DFT results

[PBE] InLiO2 (I-42d): ρ = 4.78 g/cm3, signed distance to the hull of all other phases (positive above) = 39 meV atom⁻¹, cohesive energy = 4.20 eV per atom
[r2SCAN+U] Cs3F7Mn (P4/mbm): ρ = 4.49 g/cm3, signed distance to the hull of all other phases (positive above) = -5 meV atom⁻¹
[r2SCAN] Cu3Lu3Sb4 (I-43d): ρ = 9.48 g/cm3, signed distance to the hull of all other phases (positive above) = 18 meV atom⁻¹, cohesive energy = 4.19 eV per atom
[r2SCAN+rVV10] Ge2LaLi7 (R-3m), spin polarization neglected: ρ = 2.82 g/cm3, cohesive energy = 2.74 eV per atom, N(EF) = 0.303 per eV per atom
[r2SCAN+D4] Cl2FGeH (P21/c): ρ = 2.55 g/cm3, signed distance to the hull of all other phases (positive above) = 17 meV atom⁻¹
[r2SCAN+U+rVV10] Br2OV (Imm2): ρ = 4.43 g/cm3, signed distance to the hull of all other phases (positive above) = -25 meV atom⁻¹
[PBE] YCoC2H (Amm2): ρ = 5.80 g/cm3, signed distance to the hull of all other phases (positive above) = 30 meV atom⁻¹, cohesive energy = 5.77 eV per atom, N(EF) = 0.18 per eV per atom
[r2SCAN] Ca2Hf3O13Sb2 (P-1), spin polarization neglected: ρ = 6.94 g/cm3, cohesive energy = 6.16 eV per atom